DFT results

- tetragonal Fe2Ni [I4/mmm], neutral V_{Fe} center, (001)-oriented, in-plane biaxial strain of -0.5%, supercell size 27 atoms: LDA density of states within about 0.4 eV of the Fermi energy 1.335 states/eV per atom, spin polarization near the Fermi level 8.89 %, total spin moment m_s of the cell 39.53 μ_B, largest local magnetic moment (spin contribution) 2.272 μ_B
- Y3Pd4 [R-3]: r2SCAN+rVV10 density of states within about 0.4 eV of the Fermi energy 0.486 states/eV per atom
- trigonal NbMo3S7Se [P3m1]: PBE density of states within about 0.4 eV of the Fermi energy 0.197 states/eV per atom
- cubic Fe3AlH [Pm-3m], neutral V_{Fe} center, simulation box of 40 atoms: PBEsol density of states within about 0.4 eV of the Fermi energy 0.743 states/eV per atom, spin polarization near the Fermi level -63.67 %, total spin moment m_s of the cell 46.54 μ_B, largest local magnetic moment (spin contribution) 2.129 μ_B
- monoclinic TaWMoAs3 [Pm]: LDA density of states within about 0.4 eV of the Fermi energy 0.464 states/eV per atom
- cubic SeS3 [Im-3m]: LDA density of states within about 0.4 eV of the Fermi energy 0.467 states/eV per atom
- covellite CuS, As_{S} center (4-fold site), As doping level: 5.56%: r2SCAN density of states within about 0.4 eV of the Fermi energy 0.313 states/eV per atom
- cubic MoO2 [Fd-3m]: BLYP density of states within about 0.4 eV of the Fermi energy 1.111 states/eV per atom
- tetragonal WMoCuAl5 [P4/mmm]: PBEsol density of states within about 0.4 eV of the Fermi energy 0.167 states/eV per atom
- orthorhombic TaSi2 [Fddd], Zr_{Ta} center, Zr doping level: 12.5%: PBE density of states within about 0.4 eV of the Fermi energy 0.305 states/eV per atom
- cubic K2WCl6 [Fm-3m]: LAK (remark: doubtful) density of states within about 0.4 eV of the Fermi energy 0.758 states/eV per atom
- SrPd2As2 [I4/mmm]: r2SCAN density of states within about 0.4 eV of the Fermi energy 0.420 states/eV per atom
- Ga3Al3N5P [P3m1], neutral P-on-N antisite (site 1 of 5), 36-atom cell: LDA density of states within about 0.4 eV of the Fermi energy 0.063 states/eV per atom
- tetragonal HfSiTe [P4/nmm], Zr_{Hf} center, Zr doping level: 25%: r2SCAN+D3(BJ) density of states within about 0.4 eV of the Fermi energy 0.212 states/eV per atom
- CoAl3 [P4/mmm], neutral Al vacancy (13-fold site), 32-atom cell: WC density of states within about 0.4 eV of the Fermi energy 0.511 states/eV per atom
- MgPd5P [P4/mmm], neutral Mg-on-Pd antisite (12-fold site), 28-atom cell: PBEsol density of states within about 0.4 eV of the Fermi energy 0.243 states/eV per atom
- monoclinic ordered Ta0.75Nb0.25S2 [C2/m], neutral V_{Ta} center (site 2 of 2), simulation box of 24 atoms: PBE+D3(BJ) (remark: doubtful: the average over energy may be far from the value at the Fermi level itself, and can even change the other way) density of states within about 0.4 eV of the Fermi energy 0.422 states/eV per atom
- orthorhombic ordered Cd0.5Zn0.5O [Pmmm]: PBEsol (remark: doubtful) density of states within about 0.4 eV of the Fermi energy 0.032 states/eV per atom
- tetragonal TaTiPN [I-4m2]: PBE density of states within about 0.4 eV of the Fermi energy 0.627 states/eV per atom
- gray antimony (Sb), As_{Sb} center, As doping level: 6.25%: r2SCAN+SOC (remark: doubtful: the k-mesh, or the interpolation on it, may be too coarse) density of states within about 0.4 eV of the Fermi energy 0.168 states/eV per atom
- rhombohedral Zr5Al2C3 [R-3m], B_{C} center (site 1 of 2), 1 out of 9: PBEsol (remark: doubtful: it relaxed to a cell whose proportions differ from the given one's by over 8%) density of states within about 0.4 eV of the Fermi energy 0.400 states/eV per atom
- IrCoCu2Al4 [Cmm2], neutral Ir-on-Cu antisite, 32-atom cell: PBE (remark: doubtful) density of states within about 0.4 eV of the Fermi energy 0.210 states/eV per atom
- trigonal Sn2S2SeTe [P3m1]: PBE+D3(BJ) density of states within about 0.4 eV of the Fermi energy 0.252 states/eV per atom
- D022 VAl3 [I4/mmm]: PBE density of states within about 0.4 eV of the Fermi energy 0.287 states/eV per atom
- trigonal InGaAsSb [P3m1], Pb_{Ga} center, 1 out of 9: PBEsol density of states within about 0.4 eV of the Fermi energy 0.186 states/eV per atom
- Si3CGe2 [Cm], B substituting for C (site 1 of 2), 1 in 6: rev-vdW-DF2 density of states within about 0.4 eV of the Fermi energy 0.086 states/eV per atom
- trigonal Ti3Ta3Al2C4 [P3m1], Ag_{Ti} center (site 3 of 3), Ag doping level: 8.33%: r2SCAN+D3(BJ)-ATM density of states within about 0.4 eV of the Fermi energy 0.334 states/eV per atom
- rhombohedral AgAl [R-3m]: PBE (remark: doubtful) density of states within about 0.4 eV of the Fermi energy 0.349 states/eV per atom
- orthorhombic TiTaSi4 [F222], Ni_{Si} center (14-fold site), 1 out of 24: r2SCAN+rVV10 density of states within about 0.4 eV of the Fermi energy 0.320 states/eV per atom
- TiMoSe2Te2 [P3m1], neutral Se-on-Mo antisite, 24-atom cell: LDA density of states within about 0.4 eV of the Fermi energy 0.626 states/eV per atom
- monoclinic FePt2Ag [C2/m]: r2SCAN density of states within about 0.4 eV of the Fermi energy 0.602 states/eV per atom, spin polarization near the Fermi level -52.86 %, largest local magnetic moment (spin contribution) 3.494 μ_B
- cubic Si4Ge3C [P-43m], neutral C_{i} center, simulation box of 32 atoms: PBE density of states within about 0.4 eV of the Fermi energy 0.209 states/eV per atom